KCl (Fm-3m): theory against experiment

### Band gap
| source | value | notes |
|---|---|---|
| lab | 8.5 eV | NaCl structure, approximate value |
| HSE06 | 6.59 eV | calculated |
| dielectric-dependent hybrid r²SCAN | 9.00 eV | calculated |
| r²SCAN+rVV10 | 5.81 eV | calculated |